{"formula": "aluminum substituted for silicon at the (111) twin boundary in MnP-structured NiSi", "case": "2.63 solute atoms per nm²", "xc": "r2SCAN", "remark": "the solute's site lies off the boundary plane", "minimum Al–Ni separation [Å]": 2.37, "minimum Al–Si separation [Å]": 2.65, "q_Bader(Al solute) [e]": 1.97, "expansion normal to the boundary relative to the clean boundary [Å]": 0.01}